DFT results

| compound | symmetry | functional | remark | result |
|---|---|---|---|---|
| Ti3Pt2NiSi3 | Cm | LDA | doubtful: it includes the strain energy of another functional's geometry | energy relative to the ordered Imm2 structure 2.123 meV/atom |
| Ga2ZrO5 | Cmcm | r²SCAN | - | mass per unit volume 5.313 g cm⁻³; average nearest-neighbour interatomic distance 1.938 Å; a-axis lattice constant 3.701 Å; lattice parameter b 9.949 Å; c 10.55 Å; mean bond length between the Zr site and its 6 nearest neighbours 2.108 Å |